Calculated properties

compound  space group  system  method  decomposition energy per H2 released [eV per molecule]  relative mass loss Δm/m_0 for the first H2 release step [%]
K2LiCoH6  Fm-3m  species: H2  r2SCAN meta-GGA  0.55  0.67